First-principles data

A neutral P antisite on the As site (PAs) in Ba$_{3}$As$_{2}$P (P-62m) (36-atom host supercell) was studied in r2SCAN meta-GGA, where its displacement d$_{max}$ of the most displaced host atom equals 0.045 Å.
Neutral interstitial W (W$_\text{i}$) in W$_{2}$TiMoSe$_{8}$ (Pmm2) (24-atom host supercell) was studied in r2SCAN+rVV10 (remark: doubtful: the cells may differ in a second way, such as a distortion that only some of them made, so their differences needn't come from the stated change), where its displacement d$_{max}$ of the most displaced host atom equals 1.061 Å.
Within r2SCAN meta-GGA, a neutral F interstitial in InMnVF6 (P312) (27-atom cell) is found to have a displacement d$_{max}$ of the most displaced host atom of 0.845 Å.
Within HSE06 hybrid DFT, neutral interstitial Mg (Mg$_\text{i}$) in MgCd$_{2}$HgTe$_{4}$ (Pm) (32-atom host supercell) is found to have a displacement d$_{max}$ of the most displaced host atom of 2.735 Å.
Within r2SCAN meta-GGA, neutral interstitial In (In$_\text{i}$) in Mg$_{14}$InBi (P-6m2) (48-atom host supercell) is found to have a displacement d$_{max}$ of the most displaced host atom of 1.232 Å.
Within r2SCAN+D3(BJ), a neutral Cu interstitial defect (Cu$_\text{i}$) in PtS$_{2}$O$_{8}$ (C2/m) (33-atom host supercell) is found to have a displacement d$_{max}$ of the most displaced host atom of 0.844 Å.
Within r2SCAN meta-GGA, a neutral O interstitial defect (O$_\text{i}$) in Ti$_{3}$SiN$_{2}$ (P6$_{3}$/mmc) (48-atom host supercell) is found to have a displacement d$_{max}$ of the most displaced host atom of 0.154 Å.
Within r2SCAN+D3(BJ), neutral interstitial Ta (Ta$_\text{i}$) in Hf$_{2}$Ta$_{2}$SSe$_{7}$ (P3m1) (36-atom host supercell) is found to have a displacement d$_{max}$ of the most displaced host atom of 0.140 Å.
Within r2SCAN meta-GGA, a neutral S vacancy (VS) (site 3 of 8) in BePbZn$_{6}$S$_{8}$ (Cm) (32-atom host supercell) is found to have a displacement d$_{max}$ of the most displaced host atom of 0.721 Å.
Within r2SCAN+rVV10, a neutral H interstitial in WMo2VSe8 (Pmm2) (24-atom cell) is found to have a displacement d$_{max}$ of the most displaced host atom of 0.043 Å.
Within r2SCAN meta-GGA, neutral interstitial Te (Te$_\text{i}$) in Pb$_{2}$SeTe (Pmm2) (32-atom host supercell) is found to have a displacement d$_{max}$ of the most displaced host atom of 0.801 Å.
Within HSE06 hybrid DFT, a neutral He interstitial defect (He$_\text{i}$) in La$_{2}$MoO$_{6}$ (P2$_{1}$/c) (36-atom host supercell) is found to have a displacement d$_{max}$ of the most displaced host atom of 0.061 Å.
Within r2SCAN meta-GGA, a neutral O vacancy (VO) (site 1 of 3) in RbTaP$_{2}$O$_{8}$ (C2/m) (36-atom host supercell) is found to have a displacement d$_{max}$ of the most displaced host atom of 0.486 Å.
Within r2SCAN meta-GGA, neutral interstitial Ge (Ge$_\text{i}$) in Mo$_{2}$Ge$_{3}$ (C2/m) (30-atom host supercell) is found to have a displacement d$_{max}$ of the most displaced host atom of 0.594 Å.
A neutral H interstitial defect (H$_\text{i}$) in CsAcSSe (R3m) (28-atom host supercell) was studied in r2SCAN meta-GGA, where its displacement d$_{max}$ of the most displaced host atom equals 0.142 Å.
Within r2SCAN meta-GGA, a neutral H interstitial defect (H$_\text{i}$) in SnSi$_{6}$ (C2/m) (42-atom host supercell) is found to have a displacement d$_{max}$ of the most displaced host atom of 0.281 Å.